Calculated properties

[HISS] near-interface oxygen vacancy in a-La2O3/a-SiO2, a-La2O3, 3.1 Å from interface 1, 4-La-bonded site, E_F at a-La2O3 VBM, chemical potential from the O2 molecule (remark: one site in one model; a charge may be bound only by the small cell; not checked against measurements): E^f (q = -1) = 11.06 eV
[r²SCAN + T-matrix and Boltzmann transport] ZnTe (zinc telluride), Te-site O, charge q = 0, with off-site relaxation of O, n_def = 1×10²⁰ cm⁻³ (remark: this method missed its lab check): average rate of phonon scattering by defects at 0.5 THz from bond-stiffness changes alone = 0.45 ns⁻¹, average rate of phonon scattering by defects at 1 THz from bond-stiffness changes alone = 36 ns⁻¹, average rate of phonon scattering by defects at 1.5 THz from bond-stiffness changes alone = 45 ns⁻¹, average rate of phonon scattering by defects at 2 THz from bond-stiffness changes alone = 78 ns⁻¹
[LAK with a full core hole on r²SCAN geometries] amorphous indium zinc oxide with an atomic In:Zn ratio of 5:1, O atom (neighbours Zn at 1.95 Å (which has 4 O), In at 2.16 Å (5 O), In at 2.17 Å (6 O), In at 2.47 Å (5 O)), pristine, quenched model 5, 1 eV broadening, energies calibrated against the measured ZnO peak (remark: such values missed their lab check; a learned potential made the glass): O K-edge XANES onset energy at σ = 0.25 Mb = 531.65 eV, absorption-weighted mean photon energy ⟨E⟩ at the O K edge from 528 to 548 eV = 538.21 eV, oxygen K-edge absorption peak energy (1st of 3 peaks) = 534.0 eV, energy of the 2nd of 3 maxima in the oxygen K-edge X-ray absorption spectrum = 538.5 eV, O K-edge absorption peak energy (3rd of 3 peaks) = 546.7 eV
[HSE06 on r²SCAN geometries] hexagonal SiC (4H, P6₃mc) containing 7.6×10²⁰ Tl atoms/cm³ in place of 1.56% of the Si atoms, periodic supercell, dopant charge state q = 0, h site next to 4 C, undoped r2SCAN cell parameters, site point group 3m, SOC not included (remark: not checked against measurements): calculated band gap E_g of the undoped host = 3.136 eV
[HSE06 on r²SCAN geometries] GaAs (space group F-43m) doped with 6.9×10²⁰ cm⁻³ Cl occupying 3.12% of the As sublattice, non-SOC calculation, ordered array of charge-neutral dopants, local symmetry C_2v, undoped lattice constants from r2SCAN (remark: not checked against measurements): energy shift of the top of the valence band on doping, with the cores of the host atoms lined up = -0.058 eV, spectral weight P_Km(k) of the valence band edge state = 88 %, Cl share of the VB edge = 0.9 %, CBM shift upon doping, with host-core alignment = 0.058 eV, remaining spectral weight at the bottom of the conduction band = 79 %, Cl character at the bottom of the conduction band = 0.1 %
[harmonic transition-state theory on RPBE//rev-vdW-DF2] Si2Cl6* dissociation to 2 SiCl3* on NiSi2(111) (Si-terminated) with a preadsorbed CH2CHCH2 coverage of 5.2 nm⁻², surface cell area 1.15 nm² (remark: the surface itself rearranges; the layer has a lower arrangement that the search missed; the barrier may be too high, as the path starts above the reactants' lowest state; the layer rearranges into a higher form than its reference, and a lower one may exist; the search may have missed a lower arrangement of the layer; the barrier may be too low, as DFT didn't follow the whole path; may be too fast, as any rise to the separated fragments isn't counted; the reactant is unbound in this method, so this means little): log10 of the rate constant of the forward reaction in s⁻¹ at 200 °C = -78.0, log10 of the rate constant of the forward reaction in s⁻¹ at 300 °C = -62.3, log10 of the rate constant of the forward reaction in s⁻¹ at 400 °C = -51.3
[RPBE//rev-vdW-DF2] Ta(CH3)3Cl2* → Ta(CH3)3Cl* + Cl* on I-precovered, Si-terminated TaSi2(10-12) (6.5 I/nm²), surface cell area 1.53 nm² (remark: the saddle has no imaginary mode on a rigid slab; the surface itself rearranges; the layer rearranges into a higher form than its reference, and a lower one may exist; the search may have missed a lower arrangement of the layer; the saddle is mainly another motion than the bond's breaking): E_TS relative to the gas-phase reactant = 2.99 eV
[RPBE on r²SCAN geometries] Ni3Si (trinickel silicide) (Pm-3m), added V atom, on a Ni site, having kicked out the Ni atom: μ(V) = 0.53 Bohr magnetons
[HSE06 on r²SCAN geometries] amorphous gallium zinc oxide with an atomic Ga:Zn ratio of 5:1, Ga atom (bonded to 4 O; 3.44 Å from the defect) at interstitial H (charge -1; as a hydroxyl; nearest metals Zn at 2.2 Å, Ga at 2.6 Å, Ga at 2.7 Å, Ga at 2.8 Å and Ga at 2.9 Å) (remark: such values missed their lab check; a learned potential made the glass; metals trap two of the electrons; includes a lasting rearrangement of the glass): C_Q (e²qQ/h) of ⁷¹Ga = 20.5 MHz
[r²SCAN] Aurivillius-phase SBT (Cmc2_1), Ta-site C: net atomic charge of C from Bader analysis, defect charge state +3 = 2.30 e, net atomic charge of C from Bader analysis, defect charge state -1 = 2.33 e
[r²SCAN] non-crystalline In–Ga–Zn oxide with [In]:[Ga]:[Zn] = 1:1:2, O atom (bonded to 1 In and 3 Zn; 3.90 Å from the defect) at interstitial H (charge +1; as a hydroxyl; nearest metals Zn at 2.5 Å, Zn at 2.5 Å, In at 2.7 Å, In at 2.7 Å and In at 2.7 Å) (remark: such values missed their lab check; a learned potential made the glass; includes a lasting rearrangement of the glass): C_Q(¹⁷O) = -2.63 MHz, quadrupole asymmetry parameter η = 0.51
[PBEsol on HSE06 geometries] alpha-aluminium oxide (R-3c), defect pair of Al-site Zn and Al-site C, charge +3, spin 3/2, about C3 symmetry, nucleus: Al with 6 O at 1.81 to 2.03 Å, 1.93 Å from the atom with the most spin, mean of 3 alike (remark: a state with opposed spins is lower; the ground state is unsure): ²⁷Al C_Q = 4.76 MHz, Voronoi spin population of the atom = -0.004 electrons
[GGA-PBEsol] layered hexagonal GaN co-doped with 8.33 cat% Be and 8.33 cat% Si, held flat, no applied stress, one SQS realization with cell contents Ga40Be4Si4N48 (remark: not checked against measurements): ΔE relative to wurtzite = 433.1 meV per formula unit
[LC-ωPBE-D3(BJ)/SMD//B3LYP-D4] HF attack on a SiF3-OSi(OH)3 cluster representing SiO2 with Si–O bond rupture in aqueous medium, associative attack at 1 molar etchant, with 2 more water molecules included explicitly (remark: this method missed its lab check): ΔG‡ at 25 °C (maximum rise in G from the reactants or any prior minimum) = 43.9 kJ mol⁻¹, log₁₀(k_TST/s⁻¹) per bond (25 °C, [etchant] = 1 M) = 5.1
[rev-vdW-DF2//r²SCAN+rVV10] hydroxylated monoclinic HfO2(-111), with 2.3 terminal OH and 2.3 bridging OH per nm², reaction O-H* + CoCp(CO)2 → O-Co(CO)2* + CpH (first ligand exchange), 1.31 nm² cell (remark: r2SCAN+rVV10 missed its lab check on barriers; a spin crossing wasn't calculated; its electronic state is in doubt; the barrier may be largely the molecule's release from another site): activation energy from the adsorbed state = 1.64 eV, transition state energy with respect to the isolated reactants = 0.87 eV, backward barrier, largest climb from a minimum to a saddle = 0.68 eV
[r²SCAN+rVV10//rev-vdW-DF2] reaction Al(dmap)I2* → Al(dmap)I* + I* on Al/Cu-terminated η2-CuAl(001) (axes b < c < a), dmap: 1-dimethylamino-2-propoxide (remark: the same calculation in rev-vdW-DF2 missed its lab check): E_a from the adsorbed reactant = 0.42 eV, E_TS relative to the gas-phase reactant = -2.16 eV
[HSE] cubic boron monoarsenide (F-43m), B-site Ba, each chemical potential set to the energy per atom of the pure element (remark: not checked against measurements): defect formation energy with E_F halfway between the VBM and CBM = 7.31 eV, favored charge state for the Fermi level at the gap center = 0.00 e, formation energy at the VBM for charge state 0 = 7.31 eV, formation energy at the VBM for charge state -1 = 8.29 eV
[HSE06 on r²SCAN geometries] non-crystalline In–Ga–Zn oxide with [In]:[Ga]:[Zn] = 2:3:1, In atom (bonded to 6 O; 3.62 Å from the defect) at interstitial H (charge -1; as H on metal; nearest metals Ga at 1.7 Å, Zn at 1.7 Å, Ga at 2.5 Å, In at 3.5 Å and In at 3.6 Å) (remark: such values missed their lab check, which had only other elements; a learned potential made the glass; usually not the lowest form at this charge; includes a lasting rearrangement of the glass; the sign means little, as η is near 1): QCC C_Q for In-115 = -196 MHz
[DD-PBE0 + transition-state theory with r²SCAN prefactors] O interstitial in amorphous InGaZnO4 (cooling rate 3 K/ps), site-averaged value (remark: a learned potential made the glass; not checked against measurements; it may sooner change its charge at some sites; a lower hop is often missed): log10 of the lowest-barrier jump rate of the surplus oxide ion, s⁻¹, charge state -2, T = 100 °C = 2.5, log10 of the lowest-barrier jump rate of the surplus oxide ion, s⁻¹, charge state -2, T = 250 °C = 5.4, log10 of the lowest-barrier jump rate of the surplus oxide ion, s⁻¹, charge state -2, T = 400 °C = 7.0
[r²SCAN] vacancy-compensated monoclinic P21/c HfO2 (6.25 cation% Y, 1.56% of O sites vacant) with the dopants in successively filled adjacent cation layers perpendicular to [010] of the polar phase, no external stress, supercell composition Hf30Y2O63 (remark: not checked against measurements): mean electronic dielectric constant = 4.49
[HSE] Si (elemental silicon), defect pair of a Se substitutional and an As substitutional, charge 0, spin 1/2, about C3v symmetry, nucleus: Si with 4 Si at 2.35 to 2.36 Å, 3.86 Å from the atom with the most spin, mean of 3 alike (remark: probably depends on the cell's size): Voronoi spin population of the atom = 0.010 electrons, PAW-sphere s spin population of the atom = 0.002 electrons, net p-electron spin within the atom's projector augmented-wave sphere = 0.001 electrons
[PBEsol on r²SCAN geometries] Zn-for-Ta substitution in amorphous Ta4N5, sample mean, one value per site (remark: not checked against measurements; a learned potential made the glass; only 1 site gave a value; sites were chosen for an easy hop of the host's atom): solute–vacancy binding energy for an adjacent Ta vacancy (positive = attraction) = -0.68 eV
[rev-vdW-DF2] atomic F on the Al-terminated NiAl(100) surface, the most weakly bound atom of an adsorbed layer of 4.5 F atoms/nm² (3 per cell), with the others left on the surface, most stable site (remark: metastable, as a structure with another adatom moved lies lower): F height above the topmost atoms of the clean surface = 1.37 angstrom, minimum F–Al interatomic distance = 1.89 angstrom, distance d_F–F to the nearest neighbouring F of the overlayer = 3.20 angstrom, Bader effective charge of F = -0.95 e
[HSE] Ge (germanium), defect pair of a Si substitutional and a S substitutional, at the measured lattice, charge +1, spin 1/2, about Cs symmetry, nucleus: Ge with 4 Ge at 2.44 to 2.45 Å, 6.09 Å from the atom with the most spin (remark: the isotropic part lacks core polarization): ⁷³Ge Fermi contact hyperfine interaction = -11.7 MHz, ⁷³Ge axial hyperfine parameter b (defined by A∥ = a + 2b) = -1.22 MHz